monoclinic HfO₂ in #14, W(Hf) defect, 0 charge state, S = 1, near-C1 symmetry; HSE06 hybrid DFT; sum of Hf atomic spin populations: 0.06 electrons; sum of O atomic spin populations: 0.42 electrons; sum of W atomic spin populations: 1.52 electrons